Relaxed structures from a DFT study of interstitial Cu at the threading mixed (a+c) dislocation in ZnO (P63mc)

They can include metastable forms and reference structures, such as a clean host or a free molecule. Learned potentials proposed many of the starting structures, and made any amorphous part.

The defect in the dipole's cell (CuO336Zn336, charge +1), relaxed in r2SCAN:
673
Lattice="19.4025 -19.5811 2.2742 19.1206 19.5811 -3.3933 0 0 10.4225" pbc="T T T"
O 21.892 9.298 -1.965
O 17.095 12.103 -2.018
O 23.546 12.128 -1.995
O 15.59 14.993 -1.96
O 20.34 12.104 -1.936
O 18.884 14.915 -1.829
O 22.125 14.928 -1.827
Zn 28.327 7.548 -1.738
Zn 13.816 10.274 -1.666
Zn 26.709 10.278 -1.607
O 17.648 17.723 -1.613
O 20.864 17.714 -1.614
Zn 15.459 13.065 -1.469
Zn 26.864 4.751 -1.351
Zn 25.144 7.494 -1.416
Zn 17.019 10.205 -1.433
Zn 23.506 10.265 -1.39
Zn 25.169 13.072 -1.409
Zn 18.688 7.414 -1.317
Zn 21.944 7.457 -1.282
Zn 20.273 10.227 -1.335
Zn 18.709 13.013 -1.307
Zn 21.952 13.041 -1.29
Zn 17.247 15.817 -1.187
Zn 20.506 4.665 -1.108
Zn 23.726 4.684 -1.14
Zn 20.51 15.822 -1.134
Zn 28.875 2.108 -0.995
Zn 35.782 0.862 -0.918
Zn 32.563 1.19 -0.938
Zn 25.72 1.923 -0.879
Zn 19.272 18.612 -0.891
Zn 19.347 1.901 -0.829
Zn 22.538 1.903 -0.829
Zn 30.639 -0.586 -0.666
O 32.959 4.787 -0.608
Zn 24.515 -0.896 -0.513
Zn 27.673 -0.844 -0.522
O 8.453 1.94 -0.528
O 11.652 1.884 -0.546
Zn 34.621 3.726 -0.38
O 7.224 4.704 -0.296
Zn 26.576 -3.677 -0.161
Zn 13.008 0.556 -0.234
O 31.693 -4.419 -0.12
O 10.555 4.62 -0.137
O 9.033 7.472 -0.091
Zn 29.861 -3.6 0.04
Zn 3.658 0.912 0.025
Zn 6.851 0.929 0.002
Zn 10.028 0.875 -0.013
Zn 17.033 -3.741 0.143
O 29.896 4.788 0.113
O 10.697 10.31 0.052
Zn 28.377 -6.461 0.159
Zn 5.593 3.73 0.239
O 12.309 7.379 0.16
O 28.266 7.541 0.226
Zn 8.838 3.71 0.296
O 13.958 4.398 0.341
O 13.867 10.298 0.329
Zn 7.368 6.535 0.429
O 26.655 10.302 0.361
Zn 31.618 -6.351 0.47
Zn 12.127 3.565 0.503
Zn 31.616 4.037 0.496
O 15.47 7.355 0.476
O 15.503 13.101 0.519
O 12.353 -4.71 0.638
O 26.854 4.708 0.615
Zn 10.598 6.46 0.595
O 25.119 7.485 0.551
O 17.053 10.224 0.554
O 20.276 10.24 0.644
O 23.478 10.283 0.583
O 25.113 13.119 0.564
Zn 15.581 -6.556 0.687
O 33.836 -1.738 0.704
Zn 29.947 6.676 0.667
O 18.716 7.4 0.668
O 21.946 7.444 0.694
O 18.716 13.05 0.675
O 21.926 13.08 0.687
O 10.742 -7.471 0.804
O 17.246 4.543 0.767
O 23.742 4.645 0.834
Zn 12.232 9.268 0.789
Zn 28.327 9.405 0.829
O 17.261 15.879 0.802
O 20.486 15.879 0.848
Zn 33.326 -3.667 0.888
O 20.529 4.619 0.876
Zn 13.825 6.316 0.928
Zn 14.016 -9.325 0.956
Zn 14.051 -3.887 1.045
O 32.555 1.357 1.021
O 28.988 1.971 0.966
Zn 13.8 12.183 0.959
O 35.752 0.99 1.055
O 25.792 1.858 1.095
Zn 26.77 6.602 1.102
Zn 15.399 9.254 1.065
Zn 25.116 9.357 1.134
O 19.236 18.682 1.086
O 7.58 -7.451 1.184
Zn 12.424 -6.57 1.222
O 9.29 -4.681 1.204
O 16.166 1.71 1.17
O 19.375 1.827 1.156
O 22.583 1.846 1.151
Zn 28.477 3.841 1.185
Zn 17.072 6.464 1.246
Zn 18.653 9.29 1.243
Zn 17.068 12.091 1.201
Zn 23.558 12.132 1.244
Zn 15.571 14.929 1.246
O 30.61 -0.559 1.272
Zn 15.578 3.616 1.346
Zn 23.574 6.541 1.326
Zn 21.903 9.325 1.27
Zn 20.331 12.098 1.295
Zn 10.815 -9.316 1.414
O 27.707 -0.927 1.444
Zn 35.504 -0.944 1.438
Zn 20.341 6.521 1.37
Zn 18.873 14.878 1.393
Zn 22.115 14.904 1.406
O 6.189 -4.628 1.462
O 11.322 -1.945 1.505
O 14.914 -1.398 1.536
O 18.123 -1.027 1.549
O 21.349 -0.963 1.491
O 24.555 -0.958 1.466
Zn 18.893 3.721 1.547
Zn 25.359 3.748 1.493
O 8.157 -1.821 1.645
Zn 32.505 -0.65 1.594
Zn 22.152 3.736 1.578
O 34.535 3.864 1.574
Zn 17.654 17.647 1.624
Zn 20.853 17.67 1.617
Zn 9.242 -6.562 1.702
O 4.954 -1.832 1.74
O 12.968 0.585 1.722
Zn 10.941 -3.833 1.756
O 23.363 -3.751 1.782
O 26.627 -3.744 1.83
Zn 27.448 0.999 1.783
O 20.145 -3.757 1.858
Zn 17.82 0.9 1.916
Zn 20.989 0.942 1.892
Zn 24.199 0.947 1.858
Zn 30.711 1.514 1.853
Zn 34.217 1.952 1.857
O 20.138 -14.894 2.049
O 23.358 -14.885 1.957
O 21.913 -6.546 2.032
O 25.154 -6.538 2.006
O 29.954 -3.663 2.041
O 3.673 0.958 2.004
O 6.877 0.982 1.98
O 10.047 0.952 1.958
O 21.904 -12.117 2.118
O 25.151 -12.101 2.08
O 23.575 -9.327 2.1
O 26.837 -9.307 2.139
O 28.423 -6.487 2.145
O 16.972 -3.884 2.104
Zn 7.814 -3.709 2.08
Zn 14.852 0.622 2.089
O 20.349 -9.342 2.215
O 18.706 -6.586 2.23
Zn 4.617 -3.718 2.221
Zn 22.961 -1.855 2.209
Zn 26.156 -1.846 2.218
Zn 29.361 -1.756 2.166
O 5.612 3.779 2.222
O 16.978 -14.84 2.274
O 18.697 -12.096 2.304
Zn 19.766 -1.858 2.267
Zn 13.036 -1.445 2.329
Zn 9.817 -0.971 2.334
O 31.405 3.689 2.345
O 8.879 3.778 2.285
Zn 19.863 -18.706 2.356
Zn 16.581 -1.975 2.363
Zn 6.578 -0.92 2.418
O 7.388 6.575 2.411
O 17.132 -9.319 2.499
O 31.678 -6.339 2.472
Zn 21.772 -4.647 2.524
Zn 24.988 -4.635 2.496
Zn 3.357 -0.939 2.47
O 12.21 3.67 2.506
Zn 21.776 -15.881 2.552
Zn 28.275 -4.568 2.621
Zn 33.087 4.679 2.632
O 10.639 6.498 2.582
O 29.856 6.551 2.63
Zn 18.594 -15.906 2.691
Zn 23.542 -13.06 2.679
O 15.514 -12.06 2.662
Zn 25.204 -10.241 2.732
Zn 23.542 -7.446 2.676
Zn 26.777 -7.418 2.715
O 15.495 -6.545 2.652
Zn 18.638 -4.686 2.706
Zn 11.73 1.738 2.674
Zn 2.081 1.852 2.735
Zn 5.284 1.882 2.697
Zn 8.491 1.873 2.704
Zn 20.334 -13.078 2.788
Zn 21.989 -10.267 2.777
Zn 28.441 -10.237 2.832
Zn 20.359 -7.47 2.798
O 12.274 9.273 2.784
O 28.256 9.332 2.793
O 13.926 -9.301 2.922
Zn 30.03 -7.372 2.916
O 13.852 -3.667 2.906
O 33.403 -3.59 2.892
Zn 7.241 4.672 2.929
O 13.88 6.316 2.93
Zn 18.793 -10.255 2.977
O 13.852 12.18 2.96
Zn 17.171 -13.048 3.06
O 12.325 -12.044 3.138
Zn 17.176 -7.453 3.097
Zn 31.59 -4.428 3.053
Zn 10.535 4.575 3.075
O 26.7 6.51 3.071
Zn 9.008 7.463 3.128
O 15.44 9.237 3.06
O 25.078 9.311 3.102
O 12.333 -6.504 3.191
Zn 15.507 -4.656 3.196
O 28.353 3.686 3.154
O 17.108 6.425 3.235
O 18.674 9.27 3.227
O 21.895 9.296 3.245
O 17.1 12.092 3.192
O 23.55 12.122 3.216
O 15.606 14.963 3.248
Zn 15.611 -10.217 3.335
Zn 30.014 4.716 3.27
O 20.339 6.475 3.349
O 23.537 6.481 3.3
Zn 10.653 10.309 3.268
O 20.344 12.097 3.274
O 10.735 -9.278 3.381
O 35.47 -0.868 3.41
O 15.643 3.538 3.351
Zn 12.242 7.364 3.368
O 18.893 14.901 3.38
O 22.13 14.921 3.384
Zn 14.018 -12.954 3.515
O 18.902 3.654 3.536
O 25.288 3.656 3.464
Zn 13.84 4.394 3.521
Zn 28.343 7.505 3.461
Zn 13.814 10.27 3.544
Zn 14.008 -7.452 3.562
O 32.464 -0.608 3.556
O 22.119 3.661 3.558
Zn 26.719 10.262 3.601
O 17.674 17.69 3.606
O 20.878 17.701 3.598
O 9.16 -6.5 3.67
O 10.801 -3.703 3.72
Zn 15.409 7.343 3.689
Zn 15.462 13.044 3.745
Zn 12.415 -10.195 3.789
O 24.127 0.857 3.837
O 27.344 0.887 3.771
O 30.623 1.306 3.841
O 34.222 2.088 3.84
Zn 25.151 7.485 3.794
Zn 17.02 10.197 3.778
Zn 23.51 10.259 3.821
Zn 25.175 13.063 3.801
Zn 12.51 -4.668 3.884
Zn 33.846 -1.895 3.898
O 17.779 0.827 3.892
O 20.942 0.862 3.87
Zn 26.88 4.739 3.881
Zn 18.689 7.411 3.893
Zn 21.945 7.455 3.929
Zn 20.276 10.222 3.876
Zn 18.713 13.002 3.904
Zn 21.956 13.035 3.921
O 14.772 0.568 4.048
Zn 17.204 4.597 3.976
Zn 17.253 15.794 4.027
Zn 10.839 -7.437 4.05
O 7.726 -3.633 4.051
Zn 20.505 4.662 4.102
Zn 23.724 4.682 4.069
Zn 20.514 15.813 4.077
O 4.562 -3.657 4.198
O 19.719 -1.934 4.245
O 22.92 -1.926 4.189
O 26.127 -1.921 4.201
O 29.291 -1.9 4.163
Zn 35.772 0.897 4.237
Zn 28.869 2.07 4.17
O 19.859 -18.643 4.334
O 16.587 -2.102 4.339
O 12.956 -1.322 4.291
O 9.729 -0.881 4.32
Zn 32.563 1.249 4.323
Zn 25.73 1.907 4.29
Zn 19.285 18.603 4.315
Zn 7.625 -7.444 4.431
O 3.305 -0.874 4.449
O 6.508 -0.846 4.398
Zn 30.698 -0.633 4.396
Zn 16.146 1.847 4.379
Zn 19.347 1.9 4.38
Zn 22.541 1.899 4.373
O 21.776 -15.834 4.529
Zn 9.324 -4.713 4.452
O 21.715 -4.692 4.499
O 24.963 -4.675 4.48
O 28.287 -4.616 4.62
O 32.997 4.881 4.58
O 18.57 -15.837 4.664
O 23.539 -13.024 4.656
O 21.96 -10.251 4.75
O 25.205 -10.223 4.711
O 23.517 -7.455 4.652
O 26.789 -7.425 4.701
O 18.542 -4.75 4.672
Zn 6.188 -4.651 4.703
Zn 11.243 -2.073 4.748
Zn 21.324 -0.892 4.717
Zn 24.517 -0.892 4.697
Zn 27.694 -0.846 4.692
O 2.034 1.91 4.71
O 5.242 1.938 4.675
O 8.455 1.94 4.682
O 11.654 1.884 4.665
O 20.307 -13.041 4.761
O 28.471 -10.219 4.82
O 20.295 -7.485 4.766
Zn 14.886 -1.309 4.77
Zn 18.106 -0.915 4.771
Zn 34.609 3.759 4.821
O 18.733 -10.248 4.945
O 30.084 -7.372 4.916
Zn 8.123 -1.875 4.877
O 7.225 4.702 4.915
O 17.108 -13.008 5.024
Zn 23.337 -3.692 5.007
Zn 26.578 -3.685 5.04
Zn 4.932 -1.872 4.972
Zn 13.011 0.556 4.98
Zn 18.294 -17.738 5.11
O 17.079 -7.496 5.062
O 31.691 -4.423 5.084
Zn 20.143 -3.678 5.09
O 10.555 4.619 5.074
O 9.034 7.469 5.119
Zn 23.401 -14.917 5.191
Zn 25.134 -6.494 5.236
O 15.35 -4.769 5.152
Zn 29.866 -3.592 5.241
Zn 3.661 0.911 5.233
Zn 6.854 0.928 5.212
Zn 10.03 0.874 5.197
Zn 20.21 -14.931 5.288
Zn 25.159 -12.104 5.31
O 15.519 -10.249 5.298
Zn 23.583 -9.303 5.334
Zn 21.918 -6.495 5.268
O 29.776 4.83 5.254
O 10.698 10.304 5.263
Zn 21.945 -12.12 5.356
Zn 26.817 -9.292 5.365
Zn 28.379 -6.459 5.363
Zn 17.032 -3.745 5.354
Zn 5.594 3.729 5.449
O 12.308 7.377 5.37
O 28.227 7.568 5.426
Zn 17.091 -14.894 5.536
O 13.902 -13.019 5.475
Zn 18.774 -12.107 5.55
Zn 20.388 -9.317 5.457
O 13.897 -7.509 5.526
Zn 18.743 -6.529 5.473
Zn 8.839 3.708 5.507
O 13.868 10.295 5.539
Zn 31.54 4.309 5.588
O 13.956 4.399 5.551
Zn 7.369 6.533 5.64
O 26.642 10.313 5.569
Zn 17.2 -9.325 5.74
Zn 31.615 -6.354 5.68
Zn 12.127 3.565 5.715
O 15.468 7.355 5.687
O 15.502 13.102 5.734
O 12.32 -10.258 5.755
O 12.341 -4.728 5.846
O 26.836 4.707 5.847
Zn 10.598 6.459 5.806
O 25.106 7.489 5.762
O 17.051 10.225 5.766
O 23.473 10.287 5.794
O 25.108 13.124 5.774
Zn 15.6 -12.104 5.891
Zn 15.583 -6.574 5.901
O 33.862 -1.802 5.892
Zn 29.898 6.706 5.864
O 18.711 7.403 5.879
O 21.937 7.449 5.904
O 20.272 10.243 5.855
O 18.714 13.052 5.887
O 21.923 13.083 5.898
O 10.74 -7.488 6.015
O 17.241 4.546 5.977
O 23.717 4.654 6.043
Zn 12.233 9.265 6.001
Zn 28.315 9.423 6.039
O 17.256 15.878 6.018
Zn 33.338 -3.708 6.086
O 28.765 1.934 6.147
O 20.517 4.623 6.086
Zn 13.824 6.316 6.139
O 20.482 15.881 6.06
Zn 14.01 -9.343 6.165
Zn 14.045 -3.926 6.247
O 35.906 0.935 6.216
Zn 13.801 12.178 6.172
O 32.88 1.07 6.29
O 25.689 1.86 6.275
Zn 26.755 6.606 6.313
Zn 15.398 9.254 6.277
Zn 25.112 9.36 6.343
O 19.226 18.685 6.296
Zn 12.424 -12.092 6.392
O 7.584 -7.464 6.395
Zn 12.42 -6.586 6.434
O 9.291 -4.688 6.415
O 30.64 -0.792 6.39
O 16.16 1.715 6.38
O 19.361 1.83 6.365
O 22.546 1.85 6.356
Zn 28.474 3.845 6.419
Zn 17.067 12.092 6.414
Zn 17.07 6.466 6.457
Zn 23.563 6.547 6.538
Zn 18.652 9.292 6.455
Zn 21.899 9.328 6.481
Zn 20.329 12.101 6.506
Zn 23.556 12.135 6.455
Zn 15.564 14.93 6.46
Zn 10.813 -9.333 6.623
Zn 35.515 -0.972 6.618
Zn 15.574 3.619 6.556
Zn 20.335 6.524 6.581
Zn 18.87 14.88 6.606
Zn 22.112 14.907 6.617
O 6.193 -4.636 6.673
O 11.325 -1.952 6.717
O 21.351 -0.961 6.702
O 24.557 -0.954 6.681
O 27.731 -0.916 6.683
Zn 25.327 3.752 6.694
O 14.922 -1.381 6.75
O 18.126 -1.023 6.759
Zn 18.884 3.723 6.759
Zn 22.135 3.739 6.791
O 34.567 3.856 6.787
Zn 17.638 17.653 6.823
Zn 20.846 17.673 6.826
Zn 9.244 -6.57 6.912
O 8.162 -1.826 6.856
Zn 32.519 -0.808 6.87
O 12.965 0.582 6.934
Zn 10.941 -3.839 6.969
O 23.366 -3.752 6.992
O 26.631 -3.753 7.036
O 4.961 -1.839 6.951
Zn 30.113 0.932 7.014
Zn 27.241 0.979 7.032
O 18.246 -17.667 7.082
O 20.148 -3.754 7.068
Zn 17.81 0.901 7.127
Zn 20.965 0.94 7.105
Zn 24.131 0.94 7.079
Zn 34.517 1.917 7.106
Cu 31.989 2.435 7.053
O 23.361 -14.886 7.168
O 21.914 -6.544 7.243
O 25.154 -6.54 7.217
O 10.05 0.95 7.169
O 3.697 0.95 7.212
O 6.887 0.978 7.19
O 20.144 -14.891 7.26
O 21.909 -12.116 7.328
O 25.152 -12.104 7.29
O 23.577 -9.327 7.31
O 26.835 -9.317 7.349
O 16.973 -3.881 7.315
Zn 7.816 -3.713 7.29
O 29.944 -3.726 7.256
Zn 14.848 0.626 7.302
O 20.353 -9.338 7.425
O 18.71 -6.578 7.439
O 28.418 -6.514 7.351
Zn 4.621 -3.724 7.432
Zn 22.959 -1.86 7.418
Zn 26.149 -1.864 7.416
Zn 29.32 -1.871 7.421
O 5.62 3.778 7.433
O 16.991 -14.831 7.501
O 18.709 -12.087 7.516
Zn 19.767 -1.857 7.478
Zn 13.045 -1.46 7.538
Zn 9.822 -0.974 7.544
O 8.883 3.778 7.497
O 31.406 4.07 7.528
Zn 19.865 -18.703 7.555
Zn 16.584 -1.972 7.571
Zn 6.583 -0.923 7.629
O 7.391 6.576 7.622
O 17.143 -9.301 7.705
O 31.68 -6.349 7.683
Zn 21.773 -4.646 7.735
Zn 24.987 -4.639 7.709
Zn 3.364 -0.943 7.68
O 12.212 3.67 7.718
Zn 21.779 -15.883 7.759
Zn 28.257 -4.611 7.84
O 10.64 6.499 7.793
O 29.841 6.622 7.827
Zn 18.601 -15.905 7.901
Zn 23.543 -13.062 7.89
O 15.539 -12.02 7.854
Zn 25.202 -10.246 7.944
Zn 23.541 -7.447 7.887
Zn 26.77 -7.432 7.928
O 15.494 -6.537 7.865
Zn 18.64 -4.68 7.916
Zn 11.731 1.737 7.885
Zn 5.299 1.881 7.91
Zn 8.496 1.872 7.916
Zn 33.22 4.803 7.874
Zn 20.339 -13.077 7.998
Zn 21.991 -10.267 7.988
Zn 28.441 -10.241 8.043
Zn 20.36 -7.467 8.008
Zn 2.118 1.85 7.95
O 12.276 9.275 7.996
O 28.25 9.364 8.004
O 13.923 -9.296 8.132
Zn 30.031 -7.38 8.128
O 13.846 -3.66 8.101
O 33.397 -3.59 8.101
Zn 7.247 4.673 8.141
O 13.881 6.317 8.142
Zn 18.796 -10.246 8.187
O 13.854 12.184 8.173
Zn 17.176 -13.031 8.261
Zn 17.18 -7.438 8.308
Zn 31.595 -4.443 8.276
Zn 10.538 4.575 8.286
O 26.7 6.529 8.284
Zn 9.01 7.464 8.34
O 15.441 9.24 8.272
O 25.075 9.319 8.313
O 12.31 -12.038 8.362
O 12.331 -6.498 8.402
Zn 15.506 -4.645 8.408
O 28.383 3.721 8.384
O 17.11 6.426 8.447
O 18.671 9.274 8.439
Zn 15.623 -10.186 8.544
O 23.536 6.482 8.513
Zn 10.655 10.311 8.479
O 10.726 -9.269 8.59
O 35.442 -0.867 8.602
O 15.645 3.54 8.563
Zn 29.961 4.848 8.593
O 20.339 6.476 8.561
Zn 12.244 7.366 8.58
Zn 14.049 -12.867 8.721
O 18.904 3.655 8.749
O 25.289 3.653 8.67
Zn 13.841 4.395 8.734
Zn 14.007 -7.446 8.772
O 32.384 -0.676 8.821
O 22.121 3.663 8.772
O 9.156 -6.496 8.88
O 10.802 -3.703 8.933
O 30.561 1.273 8.891
Zn 15.41 7.345 8.9
Zn 12.408 -10.179 8.999
O 27.348 0.917 9.01
Zn 12.514 -4.661 9.099
Zn 33.837 -1.902 9.134
O 17.779 0.829 9.104
O 20.944 0.864 9.084
O 24.132 0.864 9.06
O 34.24 2.051 9.054
Zn 17.206 4.599 9.188
Zn 10.837 -7.429 9.262
O 7.724 -3.631 9.262
O 14.771 0.574 9.262
O 4.56 -3.654 9.409
O 22.917 -1.926 9.397
O 26.12 -1.925 9.394
O 29.292 -1.901 9.402
O 19.921 -18.663 9.535
O 16.588 -2.099 9.548
O 19.718 -1.932 9.455
O 12.958 -1.323 9.501
O 9.728 -0.88 9.53
Zn 7.62 -7.436 9.642
O 6.505 -0.845 9.609
Zn 16.147 1.85 9.592
O 21.792 -15.836 9.739
Zn 9.322 -4.71 9.663
O 21.715 -4.691 9.71
O 24.964 -4.672 9.692
O 3.3 -0.871 9.66
O 28.28 -4.619 9.835
O 18.599 -15.846 9.879
O 23.543 -13.023 9.867
O 25.206 -10.222 9.923
O 23.518 -7.454 9.863
O 26.789 -7.425 9.913
O 18.542 -4.745 9.883
Zn 6.186 -4.647 9.914
Zn 21.324 -0.893 9.93
O 2.027 1.91 9.926
O 5.238 1.939 9.888
O 20.313 -13.039 9.972
O 21.962 -10.249 9.961
O 28.472 -10.218 10.031
O 20.295 -7.482 9.977
Zn 11.243 -2.071 9.958
Zn 14.889 -1.303 9.979
Zn 18.106 -0.913 9.983
O 30.084 -7.369 10.128
Zn 8.122 -1.873 10.087
O 17.116 -12.996 10.23
O 18.735 -10.242 10.156
Zn 23.336 -3.69 10.221
Zn 4.928 -1.868 10.182
Zn 18.392 -17.751 10.334
O 17.08 -7.48 10.274
Zn 20.144 -3.675 10.303
Zn 23.413 -14.915 10.403
Zn 25.135 -6.492 10.448
O 15.342 -4.751 10.363
Zn 20.233 -14.927 10.501
Zn 25.163 -12.103 10.523
O 15.531 -10.22 10.507
Zn 23.585 -9.301 10.546
Zn 21.919 -6.493 10.48
Zn 21.951 -12.117 10.568
Zn 26.818 -9.292 10.578
Zn 17.135 -14.88 10.733
O 13.941 -12.941 10.68
Zn 20.392 -9.313 10.669
O 13.898 -7.494 10.735
Zn 18.747 -6.522 10.687
Zn 18.786 -12.1 10.76
O 12.322 -10.228 10.963
Zn 17.213 -9.305 10.957
Zn 15.646 -12.058 11.124
Zn 12.43 -12.061 11.595
O 18.231 -17.679 12.305
